Computed values

crystal & case & theory & remark & transition-state energy relative to the adsorbed state [eV] & transition-state energy referenced to the reactants at infinite separation [eV] \\
\hline
amorphous SiO$_2$ surface bearing 4.1 OH groups per nm² & reaction O-H* + HBpin → O-B(pin)* + H2 (HBpin = pinacolborane), supercell area of 1.45 nm² & ωB97M-V//r2SCAN+rVV10 & r2SCAN+rVV10 missed its lab check on barriers; one patch of a glass that a learned potential made; the slab has a lower form & 1.52 & 0.48 \\